| Formula | Case | Functional | Remark | Result |
|---|---|---|---|---|
| hydroxylated α-Al<sub>2</sub>O<sub>3</sub> substrate, (0001) face, bridging OH site density 15.3 nm⁻² | reaction O-SiMe3* + AlMe3 → O-AlMe2* + SiMe4 (inhibitor's displacement; following O-H* + SiMe3(NMe2) → O-SiMe3* + HNMe2; the grafted Si is bonded to one O of the surface), 1.37 nm² slab cell | rev-vdW-DF2//r2SCAN+rVV10 | not checked against measurements; other bonds change too | reaction energy after desorption of the gaseous product, relative to the separated reactants -1.04 eV; energy change from separated reactants to products still adsorbed on the surface -1.48 eV; energy of desorption of the gaseous product 0.44 eV |
| Rh_2 on bare Si(100)-p(2×2) featuring buckled surface dimers, no passivation | energetically lowest form found, including reactive binding to the surface | HSE06+D3(BJ)//r2SCAN+rVV10 | the same calculation in r2SCAN+rVV10 missed its lab check; it reacts with the surface, and a lower structure may well be missing; the program warned about an electronic state | per-atom atomisation energy of the adsorbed cluster into gas-phase atoms, leaving the clean slab 4.88 eV |
| interstitial molecular N<sub>2</sub> in amorphous gallium zinc oxide (Ga:Zn = 2:1) | E<sub>F</sub> = E<sub>C</sub>, N<sub>2</sub> gas reference, site bordering a void, molecular N<sub>2</sub> for q = 0, one N without metal bonds, the other with N–Zn bond length 2.34 Å | HSE06 (relaxed in HSE06) | a learned potential made the glass; not checked against measurements; without dispersion; one site in one model | E<sub>form</sub>, charge state 0 0.89 eV |
| pseudomorphic Fe on Au(100) | 3 monolayers | r2SCAN+rVV10 | - | electron work function 3.79 eV; nearest-neighbor distance from the first layer to substrate Au 2.68 Å; QTAIM (Bader) charge per atom of the first layer 0.40 e; absolute Hirshfeld spin moment per atom of the top layer 3.24 Bohr magnetons; top-layer d-band centroid relative to the Fermi energy -1.65 eV |